DFT results

trigonal divanadium nitride (V2N) in P-31m, no. 162, Ta dissolved, chemical potentials bounded by the elemental phases or spontaneous vacancy formation, competing compounds not considered / r2SCAN meta-GGA (remark: this method missed its lab check) / equilibrium activation energy Q for diffusion via V vacancies in the V-rich limit, measured from its lowest-energy site 5.33 eV / equilibrium activation energy for diffusion by the V vacancy mechanism, relative to its most stable site (N-rich limit) 3.68 eV